First-principles data

| Crystal | Space group | System | Method | Formation enthalpy [eV] |
|---|---|---|---|---|
| Pt5Y2Si2 | P4/mmm | neutral Y vacancy (12-fold site), 36-atom cell, μ_i = μ_i(pure element) | PET-MAD-S 1.6 (machine-learned potential) | 4.96 |
| ordered In0.75Ga0.25As0.75Sb0.25 | Pmm2 | neutral In vacancy (next to 3 As and 1 Sb), 32-atom cell, μ_i = μ_i(pure element) | SevenNet-0 (machine-learned potential) | 1.47 |